Computed values

crystal  symmetry  system  functional  work function Φ [eV]
GePd2Si (110)  P4mm, tetragonal  4.8 Å thick layer  PBEsol  4.81
BaCa  P4/nmm  (100) surface, 14.0 Å film  HSE12s  2.52
PtSi2Y3Zn3  -  (10-10) slab, approximately 12 Å thick, indexed in the ordered unit cell, with La on the outermost Y sites  HSE06  2.54
RhGe  Pnma  (001) surface, 6.5 Å film  r2SCAN  4.73